{"compound": "gas-phase reaction Nb(NtBu)Cl3 → Nb(NtBu)Cl2 + Cl", "method": "PBE0-D3(BJ)", "remark": "not checked against measurements", "bond dissociation enthalpy at 298 K [kJ/mol]": 444.9, "reaction entropy at 298 K and 1 bar [J/(mol K)]": 164}